r²SCAN, Reuss's bound, as under hydrostatic pressure run on CsTi3Bi5 (P6/mmm) finished: bulk modulus = 19 GPa